Computed values

formula & symmetry & theory & formation energy [eV per atom] \\
\hline
Ti3SiO8 & C2/c & r2SCAN+U & -3.19 \\
SnV2O5 & C2/c & r2SCAN+U+rVV10 & -2.31 \\
Fr2KSb & P4/nmm & r2SCAN+rVV10 & -0.53 \\
La3RuIn & Pnma & r2SCAN meta-GGA & -0.43 \\
Cr2VI6 & Pnnm & r2SCAN+U+rVV10 & -0.57 \\
PtSn3O5 & Pm & r2SCAN+rVV10 & -1.65 \\
ZrGaSi2 & I4/mmm & r2SCAN meta-GGA & -0.24 \\
inverse Heusler Mn2CoSi & F-43m & r2SCAN meta-GGA & -0.32 \\
Cu4Ti3S6 & P21/m & r2SCAN meta-GGA & -0.90 \\
WN2 (tungsten dinitride) & P-6m2 & DFT (PBEsol) & -0.48 \\
Be15Al4O21 & P31m & HSE06 hybrid DFT & -2.90 \\
Pb2S & P-3m1 & r2SCAN+rVV10 & -0.23 \\
Pt3Zn5Sn2 & R-3m & r2SCAN meta-GGA & -0.45 \\
La5YGe4 & Cc & r2SCAN meta-GGA & -0.87 \\
YCuS2 & Pnma & r2SCAN meta-GGA & -1.60 \\
MoP2S2 & P6_3/mmc & r2SCAN+rVV10 & -0.57 \\